Simulation summary

[r²SCAN] Ti2V2W3 (10-11) surface [R-3m], 3.7 Å film: surface energy γ = 2.83 J m-2
[PBEsol+DMFT] CaFe2Si2 [I4/mmm], aluminum incorporated on the silicon sublattice (AlSi), 1 in 10: largest long-lived d-shell local moment in the paramagnetic state = 1.246 μ_B, largest instantaneous d-shell moment m_inst = 2.050 μ_B
[PBEsol] Co21B6Ge2 [Fm-3m], copper incorporated on the cobalt sublattice (CuCo) (next to 12 Co), 1 in 21: unit-cell edge length a = 10.31 Å, average bond length at the dopant site (12 nearest neighbors) = 2.463 Å, change in cell volume per atom = 0.225 %
[PBEsol] RuIr2Si2 [P-3m1], gold incorporated on the iridium sublattice (AuIr), 1 in 12: energy of substitution = 0.68 eV
[rMS-RPBEl] Cs2MnFeC6N6 [I4/mmm]: average DOS within approximately ±0.4 eV of the Fermi level = 0.099 states/eV per atom, spin polarization around the Fermi energy = -93.80 %, highest spin moment of any atom = 0.913 μ_B
[HISS] Zr5Ag (101) surface [P4/mmm], 12.2 Å film: calculated bandgap = 0.00 eV
[LAK] Sc3HfPt12 [P4/mmm], neutral platinum-site vacancy (VPt) (site 1 of 5), 32-atom cell: average DOS within approximately ±0.4 eV of the Fermi level = 0.525 states/eV per atom
[LDA] Zr2TiTe6 [C2/m], sheet, 2 layers: average DOS within approximately ±0.2 eV of the Fermi level = 0.356 states/eV per atom
[PET-OMat-S (machine-learned potential)] Ni7Cu3 [C2/m]: enthalpy of formation = 0.04 eV atom⁻¹
[rev-vdW-DF2] Pd4AuSn (100) surface [C2/m], 12.5 Å film: calculated bandgap = 0.00 eV
[HSE06] Al3Ga3N5P [P1]: mass density = 4.454 g cm⁻³, ⟨dNN⟩ = 1.944 Å, unit-cell edge length a = 5.634 Å, cell length b = 5.655 Å, cell parameter along the c axis = 6.189 Å, mean nearest-neighbour (NN) distance of aluminum for a coordination number of 3 = 1.902 Å
[HISS+SOC] LiSbF6 [R-3]: calculated bandgap = 9.03 eV
[SOGGA] K4Hf5O12 [P-3m1], neutral potassium-site vacancy (VK) (site 2 of 2), 42-atom cell (remark: doubtful: the moment doesn't fit the electron count, so bands are partly filled on this k-mesh): total spin magnetic moment of the cell = 0.750 μ_B, highest spin moment of any atom = 0.172 μ_B
[r²SCAN] CaLa3Ti4O12 [Pm]: average DOS within approximately ±0.4 eV of the Fermi level = 0.402 states/eV per atom
[PET-OMat-S (machine-learned potential)] Ir4Sb3AsS4 [R3]: bulk modulus = 139 GPa
[B3PW91] SrCaZnS3 [Cmcm]: median energy of optical transitions = 7.749 eV